Calculated properties

When gaseous HfCl3(OAc)⁻ (doublet, anion of: (acetato)trichlorohafnium) is calculated with ωB97X-D3(BJ), the Hirshfeld spin population on the acetato ligand is 0.06.